Task: estimate the PBEsol result for BN: monolayer hexagonal BN with 1 Al and 4 C added, and 1 B removed, structure e04f4b.
Answer: relative energy (starting structure = 0) -8.54 eV

Q: What does DFT-r2SCAN give for lutetium oxide hydroxide [P2₁/m]?
A: The heat of formation is -2.84 eV atom⁻¹.

Task: estimate the HSE06 with PBEsol spin-orbit and vibrational shifts result for Cu₂O doped to 10^18 cm⁻³ with nitrogen, grown at 1100 °C in 10^−2 bar of hydrogen with the anion chemical potential a fraction 1 of the way from the anion-poor to the anion-rich limit, and subsequently annealed at 400 °C (remark: hydrogen from H2 or its compound with the anion, whichever gives it the lower chemical potential).
Answer: thermal ionisation energy of the acceptor 0.535 eV

Task: estimate the r2SCAN+rVV10 result for a (0001)-oriented surface of ScSe₂Tl [R3̄m] (another cut) (remark: may be polar).
Answer: surface energy per unit area 0.82 J/m2